First-principles data

According to LAK on r2SCAN geometries, GaAlAs2 (space group P-4m2) in which Se replaces 1.56% of the As atoms (3.4×10²⁰ cm⁻³) (ordered-alloy model without spin-orbit coupling, periodic arrangement of neutral dopant atoms, undoped bulk r2SCAN cell dimensions) (remark: the same calculation in HSE06 missed its lab check; the sampled k-points may miss some valleys) has a Fermi level position above the VBM of 2.105 eV, a shift of the absorption edge to higher energy of 0.163 eV, a m*_opt (electrons) of 0.313 m₀ and an ω_p (unscreened) of 1.23 eV.

According to r²SCAN, Se-doped 3C-SiC (F-43m) with 3.12% of the Si sites substituted (1.5×10²¹ cm⁻³) (neutral impurities periodically arranged on sites of -43m symmetry, undoped crystal's r2SCAN cell dimensions, no spin-orbit interaction) (remark: the same calculation in HSE06 missed its lab check; another form is close in energy, and other methods may prefer it; the Fermi level is uncertain) has a Fermi level position above the VBM of 2.477 eV.

At the LAK on r2SCAN geometries level, hexagonal ZnO (P63mc) in which V substitutes for 1.39% of the Zn (dopant concentration 5.9×10²⁰ cm⁻³) (periodic charge-neutral doping, pristine r2SCAN lattice constants, SOC not included) (remark: the same calculation in HSE06 missed its lab check) shows a Fermi level position above the VBM of 2.309 eV, a shift of the absorption edge to higher energy of 0.933 eV, a m*_opt (electrons) of 0.404 m₀ and an ω_p (unscreened) of 1.42 eV.

According to TASK on r2SCAN geometries, BAs (F-43m) with Ge on 1.56% of the B sites (5.7×10²⁰ cm⁻³) (periodic array of neutral dopants, at the undoped r2SCAN lattice, no spin-orbit coupling) (remark: the same calculation in HSE06 missed its lab check) has a Fermi level position above the VBM of 1.690 eV.

According to TASK on r2SCAN geometries, Br-substituted In2O3 (Ia-3, 1.04% of O atoms replaced, dopant density 4.8×10²⁰ cm⁻³) (periodic charge-neutral doping, pristine r2SCAN lattice constants, SOC not included) (remark: the same calculation in HSE06 missed its lab check) has a Fermi level position above the VBM of 3.405 eV, a shift of the absorption edge to higher energy of 0.749 eV, a m*_opt (electrons) of 0.345 m₀ and an ω_p (unscreened) of 1.38 eV.

According to LAK on r2SCAN geometries, R-3c α-Ga2O3 with 1.04% Cl_O (Cl concentration 6.5×10²⁰ cm⁻³) (periodic charge-neutral doping, pristine r2SCAN lattice constants, SOC not included) (remark: the same calculation in HSE06 missed its lab check) has a Fermi level position above the VBM of 4.714 eV, a m*_opt (electrons) of 0.378 m₀ and an ω_p (unscreened) of 1.54 eV.